DFT results

When monoclinic Al2CuY2 (space group No. 12) is calculated with DFT-r2SCAN, the D(EF) is 0.55 per eV per atom. We ran r2SCAN+rVV10 on orthorhombic LaSeF (space group No. 62) and found that its lanthanum electric field gradient (Vzz) is -5.16 ×10²¹ V/m², its EFG asymmetry (La) is 0.83, its La quadrupolar coupling magnitude is 25.7 MHz, its max. NQR freq. (La) is 5.10 MHz, its selenium electric field gradient (Vzz) is -0.97 ×10²¹ V/m² and its EFG asymmetry (Se) is 0.78. We ran DFT-r2SCAN on orthorhombic SnAgGe2Se4 (space group No. 42) and found that its volumetric mass density is 6.17 g/cm^3. We ran r2SCAN shifted to the HSE06 gap on RbK(BF4)2 (space group R-3m) and found that its n(0) is 1.35, its ε∞ is 1.83, its refractive index at 589 nm is 1.36, its long-wavelength birefringence is 0.000, its refractive-index anisotropy at 589 nm is 0.000 and its Abbe number Vd is 150. We ran DFT-r2SCAN on monoclinic Ga3Pt2Sc2Si (space group No. 8) and found that its C46 is 1.5 GPa. We ran r2SCAN shifted to the HSE06 gap on RbKRh2O4 (space group P-6m2) and found that its no(589 nm) is 2.55 and its refractive index n in the crystallographic c direction at λ = 589 nm is 2.13. When monoclinic IrMgY2O6 (space group No. 14) is calculated with DFT-r2SCAN, the atomic volume is 11.4 A^3/atom. We ran DFT-r2SCAN on rhombohedral Ga3SnB4O12 (space group No. 155) and found that its 5p-projected electron count per Sn site in the occupied bands is 0.9, its tin 5p band centre (filled states only, valence band top at zero) is -5.74 eV, its 2p-projected electron count per B site in the occupied bands is 1.0, its boron 2p band centre (filled states only, valence band top at zero) is -6.61 eV, its 2p-projected electron count per O site in the occupied bands is 4.9 and its oxygen 2p band centre (filled states only, valence band top at zero) is -4.97 eV. We ran DFT-r2SCAN on monoclinic AlNa4SbO6 (space group No. 5) and found that its mean atoms-in-molecules (AIM) charge on Na is 0.86 e, its mean atoms-in-molecules (AIM) charge on Al is 2.57 e, its mean atoms-in-molecules (AIM) charge on Sb is 2.95 e and its mean atoms-in-molecules (AIM) charge on O is -1.49 e. When monoclinic HfYCa2As4 (space group No. 10) is calculated with DFT-r2SCAN, the mean atoms-in-molecules (AIM) charge on Ca is 1.43 e, the mean atoms-in-molecules (AIM) charge on Y is 1.80 e, the mean atoms-in-molecules (AIM) charge on Hf is 1.89 e and the mean atoms-in-molecules (AIM) charge on As is -1.64 e. When Y3Zn2In (space group P4/mmm) is calculated with DFT-r2SCAN, the 4d-projected electron count per Y site in the occupied bands is 2.4, the Y 4d-band center vs. EF (occupied states) is -1.73 eV, the 3d-projected electron count per Zn site in the occupied bands is 9.9, the Zn 3d-band center vs. EF (occupied states) is -7.17 eV, the 5s-projected electron count per In site in the occupied bands is 1.2 and the In 5s-band center vs. EF (occupied states) is -5.71 eV. We ran DFT-r2SCAN on CaThH4 (space group P4/mmm) and found that its formation enthalpy is -0.62 eV atom⁻¹. We ran DFT-HSE06 on hexagonal VBaS3 (space group No. 194) and found that its calculated energy gap is 0.00 eV. We ran DFT-r2SCAN on cubic TmS (space group No. 225) and found that its Tm–S nearest-neighbor distance is 2.70 Å. We ran DFT-r2SCAN on monoclinic CrTlP2S7 (space group No. 5) and found that its CBM effective mass is 3.90 m_0. We ran r2SCAN+U+rVV10 on TlCdCoCl5 (space group C2/c) and found that its Co–Cl nearest-neighbor distance is 2.27 Å, its Cd–Cl nearest-neighbor distance is 2.50 Å and its Tl–Cl nearest-neighbor distance is 3.10 Å.